L12 Ni3Ga(111) slab, film 8.3 angstroms in thickness | GGA-PBE | average nearest-neighbour interatomic distance 2.492 Å | film thickness (nucleus to nucleus) 6.406 Å | shortest interatomic distance 2.481 Å
CrFeO3 in R32, #155 | GGA-PBEsol | largest single-site spin moment (m_max) 3.503 μ_B